crystal	space group	functional	remark	alloy formation enthalpy from the Pna21 parent compounds SnS2 and GeS2 [meV atom⁻¹]
ordered Sn0.75Ge0.25S2	P1, triclinic	HSE06	doubtful: it includes the strain energy of another functional's geometry	-1.629